Computed values

formula  space group  theory  volume [Å³/atom]
PbCdSTe  Pmm2  PET-OMAD-S (machine-learned potential)  26.7